Within r2SCAN meta-GGA, HgZn$_{4}$SeTe$_{4}$ (space group R3m) is found to have a wavenumber of the lowest-lying optical phonon at the Brillouin zone centre (negative if imaginary) of 20.06 cm-1 and a κ$_{L}$ perpendicular to c at 300 K of 2.358 W/m-K. Within DFT (PBEsol), Y$_{3}$Au$_{2}$In (space group P4/mmm) (+2% biaxial strain in the (100) plane) is found to have a wavenumber of the lowest-lying optical phonon at the Brillouin zone centre (negative if imaginary) of 45.78 cm-1. Ti$_{2}$Pt$_{2}$Ni$_{2}$InAl (space group P$\bar{4}$m2) (at 9 GPa) was studied in HSE06 hybrid DFT, where its wavenumber of the lowest-lying optical phonon at the Brillouin zone centre (negative if imaginary) equals 73.11 cm-1. Within r2SCAN+D4, Ra3CaO4 (space group Cmmm) is found to have a wavenumber of the lowest-lying optical phonon at the Brillouin zone centre (negative if imaginary) of -132.9 cm-1, a direction-averaged optical dielectric constant of 3.960 and a zero-frequency electronic refractive index (directional average) of 1.990. ZrTi$_{2}$Se$_{6}$ (space group P$\bar{3}$m1) (-1.2% uniaxial strain along [1-100]) was studied in r2SCAN+D3(BJ), where its wavenumber of the lowest-lying optical phonon at the Brillouin zone centre (negative if imaginary) equals 23.84 cm-1. LaTeF (space group P4/nmm) was studied in DFT-LDA, where its wavenumber of the lowest-lying optical phonon at the Brillouin zone centre (negative if imaginary) equals 76.17 cm-1. SnCl$_{3}$ (space group C2/m) (at 4 GPa) was studied in r2SCAN+D3(BJ) (remark: doubtful: the cells may differ in a second way, such as a distortion that only some of them made, so their differences needn't come from the stated change), where its wavenumber of the lowest-lying optical phonon at the Brillouin zone centre (negative if imaginary) equals 27.25 cm-1. Within PET-MAD-S 1.6 (machine-learned potential), InGa$_{5}$AlAs$_{7}$ (space group R3m) is found to have a wavenumber of the lowest-lying optical phonon at the Brillouin zone centre (negative if imaginary) of 31.22 cm-1. Rb$_{2}$YScSe$_{4}$ (space group P2/m) (+2.4% uniaxial strain along [001]) was studied in r2SCAN meta-GGA, where its wavenumber of the lowest-lying optical phonon at the Brillouin zone centre (negative if imaginary) equals 59.72 cm-1, its direction-averaged optical dielectric constant equals 5.270 and its zero-frequency electronic refractive index (directional average) equals 2.296. Ca$_{2}$MgPd$_{2}$ (space group Immm) (+0.8% biaxial strain in the (001) plane) was studied in r2SCAN meta-GGA, where its wavenumber of the lowest-lying optical phonon at the Brillouin zone centre (negative if imaginary) equals 95.61 cm-1. Within MACE-MPA-0 (machine-learned potential), In$_{3}$PTe$_{2}$ (space group I4/mmm) (remark: doubtful: it relaxed to a cell whose proportions differ from the given one's by over 8%) is found to have a wavenumber of the lowest-lying optical phonon at the Brillouin zone centre (negative if imaginary) of 30.33 cm-1. Within DFT (PBEsol), W$_{3}$TaRh$_{2}$ (space group Fmm2) is found to have a wavenumber of the lowest-lying optical phonon at the Brillouin zone centre (negative if imaginary) of -45.22 cm-1. Within PET-OMat-S (machine-learned potential), Al3PAs2 (space group I-4m2) is found to have a wavenumber of the lowest-lying optical phonon at the Brillouin zone centre (negative if imaginary) of 89.84 cm-1, an average κ$_{L}$ at 300 K of 45.30 W/m-K, a κ$_{L}$ perpendicular to c at 300 K of 49.90 W/m-K, a c-axis phonon thermal conductivity κ$_{ph}$ at T = 300 K of 36.11 W/m-K and a mean phonon thermal conductivity κ$_{ph}$ at 300 K, excluding phonon-isotope scattering of 45.30 W/m-K. Cd$_{2}$HgZnSe$_{4}$ (space group P3m1) was studied in PET-MAD-S 1.6+D3(BJ) (machine-learned potential), where its wavenumber of the lowest-lying optical phonon at the Brillouin zone centre (negative if imaginary) equals 21.24 cm-1, its average κ$_{L}$ at 300 K equals 1.065 W/m-K, its κ$_{L}$ perpendicular to c at 300 K equals 1.313 W/m-K, its c-axis phonon thermal conductivity κ$_{ph}$ at T = 300 K equals 0.569 W/m-K and its mean phonon thermal conductivity κ$_{ph}$ at 300 K, excluding phonon-isotope scattering equals 1.075 W/m-K. Within r2SCAN meta-GGA, Cu2HgPbS4 (space group I-42m) is found to have a wavenumber of the lowest-lying optical phonon at the Brillouin zone centre (negative if imaginary) of 45.02 cm-1. Mg$_{2}$ZnCdO$_{4}$ (space group I$\bar{4}$) was studied in DFT (PBEsol), where its wavenumber of the lowest-lying optical phonon at the Brillouin zone centre (negative if imaginary) equals 118.8 cm-1, its direction-averaged optical dielectric constant equals 4.157, its zero-frequency electronic refractive index (directional average) equals 2.039 and its optical birefringence (extraordinary minus ordinary) equals 0.013.